Simulation summary

Crystal; Symmetry; Theory; Result
tetragonal Ir₄CaP₃; P4/mmm; r²SCAN; "EFG V_zz (Ir) 4.67 ×10²¹ V/m²; η_Q(Ir) 0.84"
RhPtZn4; C2/m; r²SCAN; "EFG V_zz (Pt) -20.2 ×10²¹ V/m²; η_Q(Pt) 0.60"
tetragonal AuAgCaSi₂; I-4m2; r²SCAN; "EFG V_zz (Au) -5.11 ×10²¹ V/m²; η_Q(Au) 0.00; Au NQCC (absolute value) 67.5 MHz; highest ν_NQR(Au) 33.8 MHz; η_Q(Si) 0.29"
orthorhombic AuPd₃Ba₄; Pmm2; r²SCAN; "EFG V_zz (Au) 20.0 ×10²¹ V/m²; η_Q(Au) 0.29; Au NQCC (absolute value) 264 MHz; highest ν_NQR(Au) 134 MHz"
cubic Au₃Sm₃Sb₄; I-43d; r2SCAN+rVV10; "EFG V_zz (Au) 0.24 ×10²¹ V/m²; η_Q(Au) 0.00; Au NQCC (absolute value) 3.16 MHz; highest ν_NQR(Au) 1.58 MHz"
orthorhombic ordered Sr₁.₅Ca₀.₅Ga; Immm; r²SCAN; "EFG V_zz (Ca) 3.49 ×10²¹ V/m²; η_Q(Ca) 0.47; Ca NQCC (absolute value) 3.45 MHz; highest ν_NQR(Ca) 0.722 MHz; η_Q(Ga) 0.50"
Sc2NiIrIn4; Amm2; r²SCAN; "EFG V_zz (Ir) 6.80 ×10²¹ V/m²; η_Q(Ir) 0.28"
orthorhombic AuPd; Pmma; r²SCAN; "EFG V_zz (Au) 1.20 ×10²¹ V/m²; η_Q(Au) 0.86"